Computed values

1. UVC$_{2}$ [Pnma, no. 62], ε_[001] = +2.25%, uniaxial: r2SCAN+SOC mean density of states in a window of roughly ±0.4 eV centred on E$_{F}$ 1.028 states/eV per atom
2. Li4CdN2 [C2/m], +2.4% biaxial strain in the (0001) plane, other dimensions held: MN15-L calculated electronic band gap 1.00 eV
3. SrCaO$_{2}$ [R$\bar{3}$m, no. 166]: rigid-ion Morse (force field) mean atomic volume 15.2 Å^3/atom
4. La$_{4}$SbP$_{2}$Se [P2/m, no. 10]: PBEsol mean density of states in a window of roughly ±0.2 eV centred on E$_{F}$ 0.315 states/eV per atom, Voigt–Reuss–Hill shear modulus 40.82 GPa, Hill-averaged Young's modulus 103.0 GPa, VRH Poisson's ratio 0.262, polycrystalline longitudinal elastic wave velocity v$_{l}$ 4.610 km s⁻¹, polycrystalline transverse sound velocity 2.618 km s⁻¹
5. HfWN$_{2}$ [P$\bar{6}$, no. 174], (10$\bar{1}$0) in-plane biaxial strain of +1.6%: MACE-MPA-0 (machine-learned potential) E$_{strain}$ 3.079 meV/atom, average of the two in-plane principal stresses (tension taken as positive) 3.255 GPa
6. TlGaF$_{6}$ [R$\bar{3}$, no. 148], +3% (0001) biaxial strain, out-of-plane dimension fixed: PBEsol (remark: doubtful) reciprocal of the direction-averaged inverse hole effective mass 3.006 m_e
7. HfZrCoSi2 [I-4m2]: PBEsol lowest Γ-point phonon frequency excluding acoustic modes (imaginary reported as negative) 76.41 cm-1
8. Zr$_{2}$FeIr$_{2}$CoGa$_{2}$ [P$\bar{4}$m2, no. 115]: PBEsol (remark: without LO-TO splitting) ω$_{max}$(Γ) 262 cm-1